DFT results

Calculations on a neutral nitrogen interstitial defect in BaYCo₄P₄ (P4/mmm, tetragonal) (40-atom cell) with r²SCAN (remark: doubtful: the cells may be in different spin or electronic states, so their differences needn't come from the stated change) yield a density of states within about 0.4 eV of the Fermi level of 0.513 states/eV per atom. Calculations on Zn substituting for Cu in TaCuAl6 (P4/mmm) (1 in 4) with optB88-vdW yield a density of states within about 0.4 eV of the Fermi level of 0.490 states/eV per atom. With r²SCAN, we obtain for SnSi₃C₂Ge₂ (Fmm2, orthorhombic) a density of states within about 0.4 eV of the Fermi level of 0.238 states/eV per atom. With GGA-PBEsol, we obtain for a neutral barium-on-calcium antisite defect in BaCaSb (P4/nmm, tetragonal) (24-atom cell) a density of states within about 0.4 eV of the Fermi level of 1.158 states/eV per atom. Calculations on Ni₈Si (I4/mmm, tetragonal) with r²SCAN yield a density of states within about 0.4 eV of the Fermi level of 0.961 states/eV per atom, a spin polarisation near the Fermi level of -56.20 % and a largest spin moment on one atom of 0.555 μB. Calculations on Nb2W2S7Te (P3m1) with HSE06+D3(BJ) yield a density of states within about 0.4 eV of the Fermi level of 0.311 states/eV per atom, a shear modulus (Hill average) of 29.30 GPa, a Young's modulus (Hill average) of 77.15 GPa, an elastic constant C11 of 169.1 GPa, an elastic constant C12 of 93.93 GPa and an elastic constant C13 of 19.41 GPa. With r²SCAN, we obtain for a neutral oxygen monovacancy (site 2 of 2) in BaMoO₃ (R-3m, rhombohedral) (30-atom cell) (remark: doubtful) a density of states within about 0.4 eV of the Fermi level of 0.291 states/eV per atom, a spin polarisation near the Fermi level of 25.54 %, a net spin moment of the cell of 2.204 μB and a largest spin moment on one atom of 0.816 μB. With HSE, we obtain for a neutral copper monovacancy (9-fold site) in LaCu₄Ga₆ (P-6m2, hexagonal) (33-atom cell) a density of states within about 0.4 eV of the Fermi level of 0.281 states/eV per atom.